(110)-oriented silicon in which every top surface atom carries one H atom, etch step (*Si)(*SiH)2Si(OCH3) + HF(g) → (*Si)(*SiH)SiF(OCH3) + *SiH2 (HF breaking the Si-Si chain bond), simulation cell of 1.25 nm² | r2SCAN+rVV10 | new Si-F bond length in the product: 1.63 angstrom | new Si-H bond length in the product: 1.50 angstrom